Formula & Space group & System & Functional & Remark & Result \\
\hline
monoclinic Ga$_{2}$O$_{3}$ & - & $\mathrm{Sr_{Ga}}$, charge +2, spin 3/2, on the Ga site with 6 O at a mean 2.00 Å, about Cs symmetry, nucleus: O with 2 Ga at 1.88 to 2.04 Å and 1 Sr at 2.39 Å, with the most spin, mean of 2 alike & DD-PBE0 on HSE06 geometries & a lower, rearranged state exists; a state with opposed spins is lower; the ground state is unsure & isotropic ¹⁷O hyperfine coupling a -31.7 MHz; axial ¹⁷O hyperfine coupling b (A∥ = a + 2b) -30.6 MHz; quadrupole coupling eQVzz/h of ¹⁷O -9.25 MHz; net spin on the atom (in its Voronoi cell) 0.593 electrons \\
amorphous SiO$_{2}$ slab bearing 4.1 OH per square nanometer of surface & - & band of the symmetric Si-Cl stretch of Cl bonded to Si (one mode per cell) at the reacting site before the step O-H* + O-SiCl3* → (O)2SiCl2* + HCl (earlier: SiCl4 binds at O-H and loses Cl as HCl), simulation cell of 1.5 nm² & rev-vdW-DF2 & one small patch, and a learned potential made the glass & mean length of the stretching bonds 2.036 Å \\
rock salt Al$_{0.75}$Sc$_{0.25}$N with compensating vacancies on 2.08% of the cation sites and compensating vacancies on 2.08% of the N sites & - & 0 GPa, Al$_{35}$Sc$_{12}$N$_{47}$ quasirandom supercell, single configuration & r2SCAN+rVV10 & - & mean Bader charge of Al 2.52 e; mean Bader charge of Sc 1.89 e; mean Bader charge of N -2.36 e \\
H$_{2}$O$_{2}$ on the bare nickel (111) surface & - & 1.20 intact molecules per nm² & rev-vdW-DF2 & the same calculation in r2SCAN+rVV10 missed its lab check; at best metastable, as a reacted form is lower in r2SCAN+rVV10 & adsorption energy (negative if bound) -0.56 eV \\
Si$_{3}$N$_{4}$ on polar Al$_{0.25}$Ga$_{0.75}$N surfaces & - & Si atom (bonded to 1 H at 1.51 Å and 3 N at 1.68 to 1.78 Å; 2.3 Å from the defect's centre; 2.1 Å into the amorphous Si3N4 from the interface at the metal face (0001) of Al0.25Ga0.75N) at interstitial H (charge +1; 1.8 Å into the amorphous Si3N4 from the interface at the metal face (0001) of Al0.25Ga0.75N) in a stack & PBEsol ΔSCF on HSE06 geometries & atoms' shifts narrowly missed their lab check; one small model of the interface; includes a wider rearrangement of the stack; a bond of the stack has broken; the frozen core made Si's shifts 12% too large in test molecules & core-level Si 2p binding-energy shift (relative to the mean line inside the amorphous Si3N4 without the defect) -0.77 eV; initial-state part of the Si 2p shift (relative to the mean line inside the amorphous Si3N4 without the defect) -0.69 eV; final-state (screening) part of the Si 2p shift (relative to the mean line inside the amorphous Si3N4 without the defect) -0.08 eV \\
interstitial H atom near the interface of Al$_{2}$SiO$_{5}$ with GaN(0001) & - & 2.4 Å into the GaN from interface 2, the N face, (000-1), of GaN against Al2SiO5, bonded to 1 Ga + 1 N at charge +1, bonded to 2 Ga at charge -1 & HSE06 & one site in one model; a metastable level; this method missed its lab check & transition level above valence band of GaN (0/-1) 1.87 eV; transition level below conduction band of GaN (0/-1) 1.34 eV; transition level above valence band of amorphous Al2SiO5 (0/-1) 2.82 eV; transition level below conduction band of amorphous Al2SiO5 (0/-1) 2.89 eV \\
H$_{3}$PO$_{4}$-mediated Si–N bond cleavage in the Si(OH)$_{3}$-NHSi(NH$_{2}$)$_{3}$ cluster model of SiN_x in water & - & with 3 extra explicit water molecules and 1 M etchant, via an associative route & PBE0-D3(BJ)/SMD//B3LYP-D4 & this method missed its lab check; in ωB97M-V/SMD it lies below a neighboring minimum, so is no barrier from that side & Gibbs energy of the second transition state relative to the separated reactants (Si-N breaks, 25 °C) -7.8 kJ/mol \\
In-Zn-O in the amorphous phase (In:Zn at. ratio 1:5) & - & O atom (bonded to 1 In and 3 Zn at 2.01 to 2.19 Å), pristine structure from quench run 4 & HSE06 on r2SCAN geometries & such values missed their lab check; a learned potential made the glass & quadrupole coupling C_Q of ¹⁷O -4.36 MHz \\
rutile GeO$_{2}$ & P4$_{2}$/mnm, no. 136 & $\mathrm{Co_{i}}$, lowest-energy structure on the migration pathway & r2SCAN & a rival form or path lies close; not checked against measurements & relaxation volume (charge +3, Fermi level at the valence band top) 15.3 Å³; relaxation volume (charge +3, Fermi level at the conduction band bottom) 40.0 Å³ \\
h-BN & P63/mmc & Mg on B's site next to N on B's site, at the measured lattice, charge +2, C1 symmetry & PBEsol & - & bond length N-N (the shortest at the defect) 1.279 Å \\
ZnTe & F-43m & vacancy of Zn next to a vacancy of Zn, in its lowest form at each charge & HSE06 & not checked against measurements & relaxation volume (charge -2, Fermi level at the valence band top) -18.8 Å³; relaxation volume (charge -2, Fermi level at the conduction band bottom) -53.9 Å³; slope of the formation energy with tensile biaxial strain in the (001) plane (charge -2, Fermi level at the valence band top, minimum over orientations) 24 meV/%; slope of the formation energy with tensile biaxial strain in the (001) plane (charge -2, Fermi level at the valence band top, maximum over orientations) 108 meV/%; slope of the formation energy with tensile strain under uniaxial stress along [110] (charge -2, Fermi level at the valence band top, minimum over orientations) 6 meV/%; slope of the formation energy with tensile strain under uniaxial stress along [110] (charge -2, Fermi level at the valence band top, maximum over orientations) 85 meV/% \\
(Pb + Ta)-doped rutile TiO$_{2}$ (16-f.u. cell, Ti sites substituted with 1 Pb and 2 Ta) & - & configuration: lowest energy found, geometry: stress-free, space group: P1, axes: ideal rutile with a ≤ b, single domain, 0 K, fixed strain & LDA & the same calculation in r2SCAN+rVV10 missed its lab check; the rutile cell can't hold a distortion that may lower it; the cell is polar, so this may be a frozen ferroelectric's response; the gap is narrow, which makes responses unsure; undoped rutile TiO2 comes out much too soft & mean static permittivity 343; static permittivity along a 290; static permittivity along b 358; static permittivity along c 380 \\
amorphous Ga-Zn oxide (Ga:Zn = 1:5) & - & O atom (bonded to 1 Ga and 2 Zn at 1.86 to 1.95 Å), defect-free, quenched sample 6 & HSE06 on r2SCAN geometries & such values missed their lab check; a learned potential made the glass & quadrupole coupling C_Q of ¹⁷O 4.67 MHz \\
near-interface Ga dangling bond (3 × N back bonds) with NH$_{2}$ added, SiO$_{2}$ on polar Al$_{0.25}$Ga$_{0.75}$N faces & - & depth 0.6 Å in Al$_{0.25}$Ga$_{0.75}$N from interface 1 between metal-polar (0001) Al$_{0.25}$Ga$_{0.75}$N and SiO$_{2}$ & HISS & one site in one model; the site was built around H, so may be tight; a lower structure may be missing; the passivant also bonds to other atoms; its depth differs with its charge; not checked against measurements & passivation reaction energy (negative if exothermic) exchanging atoms with N2 molecules and H2 molecules (Fermi level at mid-gap of Al0.25Ga0.75N) -1.45 eV; passivation reaction energy (negative if exothermic) from NH3, releasing 1/2 H2 (Fermi level at mid-gap of Al0.25Ga0.75N) -0.22 eV \\
Si$_{2}$CN$_{4}$ & Aea2, no. 41 & $\mathrm{Cu_{i}}$ & r2SCAN with HSE06 band edges & a lower state may be missing & zero phonon line (hole capture at charge -1) 3.36 eV; relaxation energy (hole capture at charge -1) 1.01 eV; emission width at 300 K (hole capture at charge -1) 0.79 eV \\
monoclinic HfO2 & P21/c & C on O's site next to Si on Hf's site, on the O site with 3 Hf neighbours at a mean 2.08 Å, net spin 1 μB at charge +3 and 0 μB at charge +2 & DD-r2SCAN & it has rearranged away from the named sites; the host also self-traps holes; such values missed their lab check & emission width at 0 K (hole capture at charge +2) 0.62 eV \\
WSi$_{2}$ & I4/mmm, no. 139 & P bound to the W vacancy, P neighbouring 7 Si and 1 W, vacancy creation included, P from PH$_{3}$ precursor giving off H$_{2}$, W removed to its elemental phase & r2SCAN+rVV10 on rescaled r2SCAN geometries & not checked against measurements; vacancy energies converge slowly with the cell's size in this crystal & solution energy (without zero-point energy) 5.29 eV; solution energy (with zero-point energy from r2SCAN) 5.10 eV \\
reaction Al(N(CH$_{3}$)$_{2}$)2(Cp)* → Al(N(CH$_{3}$)$_{2}$)2* + (Cp)* on Al-terminated Ni$_{2}$Al$_{3}$(10$\bar{1}$1) & - & - & RPBE//rev-vdW-DF2 & this method puts whole depositions too far uphill; an adsorbate's ring lies on the surface, and has nearly left its metal & reaction energy (each species adsorbed separately) -0.55 eV \\
amorphous InGaZnO$_{4}$ bearing 6.9 OH groups per square nanometer & - & surface O atom (bonded to Ga, and to Ti of the adsorbate; 0.4 Å below the adsorbate-free surface's top heavy atom) beside the adsorbed product of the step O-TiCl3* + H2O → O-TiCl2(OH)* + HCl (earlier: TiCl4 binds at O-H and loses Cl as HCl), adsorbed at a surface density of 0.86 × 10¹⁴ per cm² & r2SCAN+rVV10 & one small patch, and a learned potential made the glass; the surface is metastable, as it has a lower form; the product may have lower forms & bond length O-Ga 1.87 Å; bond length O-Ti (to the adsorbate) 1.73 Å \\
amorphous 3:1:1 indium-gallium-zinc oxide & - & In atom (neighbours O at 2.08, 2.12, 2.14, 2.15 and 2.22 Å; nearest metal Zn at 3.27 Å; 2.44 Å from the defect) at an O vacancy (charge +2; the missing O was bonded to 3 In; nearest metals In at 2.4 Å, In at 2.5 Å, In at 3.0 Å, Zn at 3.1 Å and In at 3.2 Å) & r2SCAN & such values missed their lab check, which had only other elements; a learned potential made the glass & quadrupole coupling C_Q of ¹¹⁵In 269 MHz; field-gradient asymmetry η 0.62 \\
adsorbed CH$_{2}$CNH on Co/Si-terminated CoSi$_{2}$(110) & - & - & rev-vdW-DF2 & this method missed its lab check on binding energies & harmonic free energy of adsorption at 10 Pa (200 °C) -0.98 eV; harmonic free energy of adsorption at 10 Pa (300 °C) -0.69 eV; harmonic free energy of adsorption at 10 Pa (400 °C) -0.41 eV \\
the reaction SiH3Cl* → SiH2Cl* + H* on Si-terminated PtSi(011) (axes b < a < c) precovered with 6.3 Cl per nm² & - & 1.58 nm² cell & rev-vdW-DF2 & this method missed its lab check on clean surfaces' barriers; the clean surface was searched harder than the layer; it binds differently on the clean surface & energy of the transition state less that on the clean surface, both relative to the gas 0.43 eV \\
amorphous Ga-Zn oxide (Ga:Zn = 2:1) & - & Ga atom (bonded to 4 O; 3.87 Å from the defect) at an O vacancy (charge 0; the missing O was bonded to 3 Ga; nearest metals Ga at 1.4 Å, Ga at 1.6 Å, Ga at 2.0 Å, Zn at 3.4 Å and Ga at 3.5 Å) & r2SCAN & such values missed their lab check; a learned potential made the glass & quadrupole coupling C_Q of ⁷¹Ga 19.7 MHz; field-gradient asymmetry η 0.36 \\
clean Mo(110) & - & gain peak (mostly the C-O stretch of O bonded to C and two Mo; the higher in wavenumber of 2 such) in the infrared difference spectrum (after less before, reacting groups only, field normal to the surface, 20 cm-1 line width) of the step W(CO)6 → W(CO)5* + CO*, simulation cell of 1.1 nm² & r2SCAN+rVV10 & not checked against measurements; the product may have lower forms & infrared intensity gained (per cell, as that of one line of the same height) 15 km/mol \\
hydroxylated anatase TiO2(001), with 4.7 terminal OH per nm² & - & surface Ti atom (bonded to 4 O, and to S of the adsorbate; 1.5 Å below the adsorbate-free surface's top heavy atom) beside the adsorbed product of the step OH* + H2S → SH* + H2O, coverage 0.78 per nm² & r2SCAN ΔSCF on r2SCAN+rVV10 geometries & its lab check passed, but had no case like this; the real surface's full reconstruction is left out; the product may have lower forms; less sure for a transition metal in a compound & core-level Ti 2p3/2 binding-energy shift (relative to the substrate's own line) -0.49 eV; initial-state part of the Ti 2p3/2 shift (relative to the substrate's own line) -0.56 eV; final-state (screening) part of the Ti 2p3/2 shift (relative to the substrate's own line) 0.07 eV \\
alpha-Al2O3 & R-3c & Mo on Al's site, net spin 1 μB at charge +2 and 2 μB at charge +1 & DD-r2SCAN & - & transition level above valence band (+2/+1) 2.98 eV; transition level below conduction band (+2/+1) 7.17 eV \\
interstitial H atom near the interface of HfO$_{2}$ with GaN(0001) & - & 1.1 Å into the amorphous HfO2 from interface 1, the Ga face, (0001), of GaN against HfO2, bonded to 1 O at charge +1, bonded to 1 Ga + 1 Hf at charge -1 & HSE06 & one site in one model; the H stays a proton, with its electrons on the stack's own atoms; this method missed its lab check & isotropic Hf-177 hyperfine coupling of the atom with the most spin (charge state 0) 288.9 MHz \\
zinc-blende GaAs & F-43m & B on Ga's site next to O on As's site, charge +1, Cs symmetry & PBEsol at r2SCAN's lattice & the structure may be metastable in r2SCAN & bond length B-O (at the defect, 64-site cell, one k-point) 1.319 Å \\
Bi-doped Si$_{3}$Ge (P-4m2, 1.04% of Si sites substituted, 3.8×10²⁰ cm⁻³) & - & ordered alloy host, neutral dopants in a periodic supercell, site with 2 Si and 2 Ge neighbors, lattice fixed at undoped r2SCAN values, C$_{2v}$ site, without spin-orbit coupling & r2SCAN & the same calculation in HSE06 missed its lab check; another form is close in energy, and other methods may prefer it; the sampled k-points may miss some valleys & Fermi level above the valence band edge 0.826 eV; optical effective mass of the electrons 0.447 m_e; unscreened plasma energy 1.08 eV \\
cubic Y$_{2}$O$_{3}$ & Ia$\bar{3}$, no. 206 & $\mathrm{N_{O}}$-$\mathrm{H_{i}}$ complex, charge -1, spin 1/2, about C1 symmetry, nucleus: O with 4 Y at 2.21 to 2.28 Å, 4.42 Å from the atom with the most spin & PBEsol on HSE06 geometries & this charge is never the stable one & isotropic ¹⁷O hyperfine coupling a -13.0 MHz; axial ¹⁷O hyperfine coupling b (A∥ = a + 2b) -2.87 MHz; quadrupole coupling eQVzz/h of ¹⁷O -0.89 MHz; net spin on the atom (in its Voronoi cell) 0.058 electrons \\
In_5 on clean distorted-cubic TaN(100) & - & most stable cluster geometry obtained, surface reaction not included & PBEsol & the same calculation in r2SCAN+rVV10 missed its lab check; a soft, vacancy-free slab, unlike the real crystal & binding energy per atom against isolated adatoms (positive if bound) 0.30 eV; energy to detach one atom as an isolated adatom 0.31 eV; binding energy per atom against free atoms (positive if bound) 2.73 eV; energy to split into adsorbed clusters of 3 and 2 atoms 0.26 eV \\
Cs single atom on defective free-standing 1H-MoSe$_{2}$ monolayer with one missing Mo atom & - & as adsorbed & r2SCAN+rVV10 & - & Bader charge of Cs 0.89 e; Hirshfeld moment of Cs 0.02 μB; net spin moment 5 μB; shortest Cs-Se distance 3.49 Å \\